Relaxed structures from a DFT study of a free-standing (-111) film of 3 cation layers cut from monoclinic (P21/c) Hf0.5Zr0.5O2; Hf and Zr in alternate planes, with 4 H2O taken up on each face per 44 Å² cell

They can include metastable forms, forms that only their symmetry keeps from distorting, and reference structures, such as a clean host or a free molecule. Many lattices were held, and may come from another functional. Learned potentials proposed many of the starting structures, and made any amorphous part.

A film (16 H, 6 Hf, 32 O and 6 Zr atoms), relaxed in r2SCAN+rVV10:
60
Lattice="6.7262 0 0 3.2387 6.5365 0 0 0 28.6" pbc="T T F"
H 7.51 2.316 7.021
O 7.283 2.232 7.951
H 5.826 1.385 8.34
H 1.238 1.583 8.343
H 4.996 4.255 8.556
O 4.264 4.891 8.591
H 4.732 5.793 8.664
H 3.096 0.772 8.783
O 5.059 0.956 8.801
H 5.287 0.012 8.889
O 2.189 0.6 9.077
H 8.132 3.751 9.128
O 8.351 4.416 9.799
O 5.588 3.496 10.389
O 0.119 0.095 10.653
Zr 3.629 4.453 10.784
O 3.372 2.406 10.872
Hf 5.363 1.525 11.079
Zr 2.045 0.845 11.229
O 7.244 6.483 11.239
Hf 7.04 4.464 11.512
O 7.348 2.309 11.836
O 5.124 5.361 12.049
O 2.292 4.564 12.342
O 5.145 1.838 13.06
O 2.358 1.104 13.441
O 6.85 4.237 13.642
Zr 7.108 2.026 13.958
O 3.43 6.526 14.123
Hf 5.355 5.639 14.239
Zr 8.849 4.96 14.355
O 4.066 4.054 14.453
Hf 3.851 2.032 14.647
O 7.333 6.375 14.954
O 1.893 2.954 15.177
O 5.791 2.194 15.535
O 5.16 6.005 16.245
O 9.089 5.23 16.562
O 3.592 1.759 16.759
Zr 7.154 6.128 17.091
O 6.971 4.097 17.346
Hf 2.187 3.208 17.361
Zr 5.588 2.537 17.53
O 0.882 1.633 17.715
Hf 3.841 6.133 17.807
O 4.097 3.97 17.947
O 5.379 0.556 18.219
O 5.797 6.145 18.811
H 2.757 0.287 19.474
O 2.038 3.456 19.484
H 5.681 4.107 19.719
O 5.912 3.165 19.833
H 7.858 3.292 19.788
H 2.742 4.79 19.895
O 3.214 5.692 19.969
H 9.211 6.33 20.03
H 2.999 2.486 20.241
H 5.141 2.741 20.289
O 3.68 1.851 20.651
H 3.441 1.783 21.579
